Computed values

Ta3TiRh4Cu16 (P-43m); DFT-r2SCAN; cell parameter a: 6.710 Å; crystallographic density D_x: 11.10 g/cm^3; nearest-neighbor distance averaged over all atoms: 2.495 Å; shortest center-to-vertex distance in the Ta coordination polyhedron: 2.782 Å; maximum first-shell bond length around tantalum: 2.894 Å
tetragonal SnSe (tin selenide) (I4/m, No. 87), at a pressure of 2 GPa; DFT-HSE06; cell parameter a: 11.29 Å; lattice parameter c: 3.854 Å; crystallographic density D_x: 5.348 g/cm^3; nearest-neighbor distance averaged over all atoms: 2.685 Å; shortest center-to-vertex distance in the Sn coordination polyhedron: 2.685 Å; maximum first-shell bond length around tin: 3.119 Å [measured: SnSe (orthorhombic distorted rock salt, Pnma) at ambient pressure: density = 6.18 g/cm³ (300 K)]